First-principles data

1. a-In–Ga–Zn–O with cation ratio In:Ga:Zn = 4:1:1, In atom (bonded to 5 O; to 6 O without the defect; 2.60 Å from the defect) at interstitial H (charge +1; as a hydroxyl; nearest metals Ga at 2.6 Å, In at 2.6 Å, In at 2.8 Å, In at 3.0 Å and In at 3.3 Å): LAK on r2SCAN geometries (remark: such values missed their lab check, which had only other elements; a learned potential made the glass; the structure isn't a minimum in HSE06; includes a lasting rearrangement of the glass) ¹¹⁵In quadrupolar coupling constant C_Q -125 MHz
2. amorphous indium gallium oxide with an atomic In:Ga ratio of 2:1, In atom (bonded to 6 O; 3.15 Å from the defect) at an O vacancy holding one H (charge -1; as H on metal; the missing O was bonded to 2 In and 1 Ga; nearest metals Ga at 1.5 Å, In at 2.0 Å, In at 2.6 Å, In at 3.2 Å and Ga at 3.2 Å): HSE06 on r2SCAN geometries (remark: such values missed their lab check, which had only other elements; a learned potential made the glass; it may ionize in a larger cell; metals trap two of the electrons, and in HSE06 such forms are almost never as stable as charge +1) ¹¹⁵In quadrupolar coupling constant C_Q 276 MHz
3. amorphous indium zinc oxide with an atomic In:Zn ratio of 2:1, In atom (bonded to 6 O at 2.14 to 2.26 Å), quenched structure 3, no defects: HSE06 on r2SCAN geometries (remark: such values missed their lab check, which had only other elements; a learned potential made the glass) ¹¹⁵In quadrupolar coupling constant C_Q 159 MHz
4. a-In–Ga–Zn–O with cation ratio In:Ga:Zn = 2:3:1, In atom (bonded to 5 O; 3.94 Å from the defect) at interstitial H (charge +1; as a hydroxyl; nearest metals Ga at 2.6 Å, Ga at 2.6 Å, In at 2.7 Å, Zn at 2.8 Å and Ga at 2.8 Å): HSE06 on r2SCAN geometries (remark: such values missed their lab check, which had only other elements; a learned potential made the glass; includes a lasting rearrangement of the glass) ¹¹⁵In quadrupolar coupling constant C_Q -330 MHz
5. amorphous indium gallium oxide with an atomic In:Ga ratio of 3:1, In atom (bonded to 5 O; to 6 O without the defect; 3.38 Å from the defect) at interstitial H (charge -1; as a hydroxyl; nearest metals In at 2.3 Å, In at 2.4 Å, In at 2.7 Å, In at 2.9 Å and In at 2.9 Å): r²SCAN (remark: such values missed their lab check, which had only other elements; a learned potential made the glass; metals trap two of the electrons, and in HSE06 such forms are almost never as stable as charge +1) ¹¹⁵In quadrupolar coupling constant C_Q 187 MHz, asymmetry parameter η of the electric field gradient tensor 0.55
6. a-In–Ga–Zn–O with cation ratio In:Ga:Zn = 3:1:1, In atom (bonded to 5 O at 2.09 to 2.17 Å) (the higher in coupling of 2 such), quenched structure 8, no defects: HSE06 on r2SCAN geometries (remark: such values missed their lab check, which had only other elements; a learned potential made the glass) ¹¹⁵In quadrupolar coupling constant C_Q 249 MHz
7. amorphous In-Ga-Zn oxide (In:Ga:Zn = 1:2:1), In atom (with a share of the trapped electrons; neighbours O at 2.13, 2.19, 2.23, 2.30 and 2.47 Å; nearest metal Zn at 2.66 Å; 2.08 Å from the defect) at an O vacancy (charge 0; the missing O was bonded to 2 In, 1 Ga and 1 Zn; nearest metals Zn at 1.7 Å, In at 2.1 Å, In at 2.1 Å, Ga at 2.5 Å and In at 3.3 Å): LAK on r2SCAN geometries (remark: such values missed their lab check, which had only other elements; a learned potential made the glass) ¹¹⁵In quadrupolar coupling constant C_Q -93 MHz, asymmetry parameter η of the electric field gradient tensor 0.50
8. a-In–Ga–Zn–O with cation ratio In:Ga:Zn = 5:1:6, In atom (bonded to 5 O at 2.09 to 2.19 Å), quenched structure 5, no defects: r²SCAN (remark: such values missed their lab check, which had only other elements; a learned potential made the glass) ¹¹⁵In quadrupolar coupling constant C_Q 148 MHz, asymmetry parameter η of the electric field gradient tensor 0.45